We ran r2SCAN on Cu2BeGeSe4 (space group I-4) and found that its shear modulus is 37 GPa and its Young's modulus is 94 GPa. When Be2GeSiP4 (space group I-4) is calculated with r2SCAN, the shear modulus is 73 GPa and the Young's modulus is 175 GPa.